When trigonal cesium gold sulfide CsAu3S2 [#164] is calculated with MS2 (remark: doubtful: it includes the strain energy of another functional's geometry), the formation energy is -0.40 eV per atom. We ran HSE06 on rhombohedral Ta-Mo compound Ta4Mo [#166] (+2.25% strain along [11-20], no Poisson relaxation) and found that its density of states within about 0.2 eV of the Fermi level is 0.862 states/eV per atom, its energy relative to the unstrained cell is 8.005 meV/atom and its uniaxial stress, positive in tension is 6.566 GPa.